rhombohedral WCo2Ni2Si7 (R3m) was studied in DFT (PBEsol), where its formation energy per atom equals -0.43 eV/atom.
monoclinic MgVAsO6 (Cm) was studied in PET-OMat-S (machine-learned potential) (remark: doubtful: the cell and its end members may not have kept one structure), where its mixing energy relative to MgV2O6 and MgAs2O6 in the C2/m structure equals -12.54 meV atom⁻¹.
A (001)-oriented slab of W2Mo (thickness ~14 Å, Nb replacing the outermost W atoms) was studied in DFT (PBEsol), where its D(E) averaged from about 0.2 eV below to about 0.2 eV above EF equals 0.936 states/eV per atom.
The neutral V(I) defect in tetragonal Mg2AlN2I (I-4m2) (30-atom supercell, referenced to the pure elements) was studied in PET-OMat-S (machine-learned potential), where its E_f equals 1.47 eV.